(110) Ag3AuMg surface (space group Cmcm), 7.9 Å thick by PBEsol+D3(BJ) (remark: doubtful: it includes the strain energy of another functional's geometry) => surface energy per unit area 1.88 J m⁻²
(101) Cu9Ag surface (space group P4/m), 12.2 Å thick by DFT-HSE06 (remark: doubtful: it includes the strain energy of another functional's geometry) => surface energy per unit area 1.45 J m⁻²
(100) Au2RhY surface (space group I-4m2), 6.2 Å thick by PET-MAD-S 1.6 (machine-learned potential) => surface energy per unit area 1.39 J m⁻²
(11-20) AlInBP3 surface (space group P3m1), 9.3 Å thick by rMS-RPBEl (remark: doubtful: it includes the strain energy of another functional's geometry) => surface energy per unit area 0.21 J m⁻²
Ti4AuZnC2 (space group P-6m2), (11-20) surface, 7.6 Å film by DFT (LDA) (remark: doubtful: it includes the strain energy of another functional's geometry) => surface energy per unit area 2.49 J m⁻²
NaAg2Cl3 (space group I4/mmm), (100) surface, 9.7 Å film by MS1 (remark: doubtful: it includes the strain energy of another functional's geometry) => surface energy per unit area 0.30 J m⁻²
(10-11) Cu7Au6 surface (space group R-3m), 4.2 Å thick by MACE-MPA-0 (machine-learned potential) => surface energy per unit area 0.97 J m⁻²
(10-10) Al3NiY3Ge2 surface (space group P-62m), 6.0 Å thick by PET-OMat-S (machine-learned potential) => surface energy per unit area 1.09 J m⁻²
(001) Cu2NiTi surface (space group P4/nmm), 10.4 Å thick by PET-OMat-S (machine-learned potential) => surface energy per unit area 2.03 J m⁻²
(110) ZnMgSr2 surface (space group Fm-3m), 8.4 Å thick by DFT-PBEsol => surface energy per unit area 0.57 J m⁻²
(100) CoIr2Mo surface (space group I4/mmm), 7.6 Å thick by r2SCAN+rVV10 (remark: doubtful: it includes the strain energy of another functional's geometry) => surface energy per unit area 3.62 J m⁻²
(110) Ga2Ag3Au8 surface (space group Cmmm), 13.9 Å thick by PET-OMat-S (machine-learned potential) => surface energy per unit area 0.67 J m⁻²
(001) PtNbSi surface (space group Pnma), 11.0 Å thick by DFT (LDA) (remark: doubtful: it includes the strain energy of another functional's geometry) => surface energy per unit area 2.71 J m⁻²
Hg3STe2 (space group Imm2), (100) surface, 4.5 Å film by optPBE-vdW => surface energy per unit area 0.19 J m⁻²
PtCu3 (space group Pm-3m), (111) surface, 4.2 Å film by PET-MAD-S 1.6 (machine-learned potential) => surface energy per unit area 1.69 J m⁻²
(001) Ag8AuPt2 surface (space group C2/m), 12.2 Å thick by PET-OMAD-S (machine-learned potential) => surface energy per unit area 1.57 J m⁻²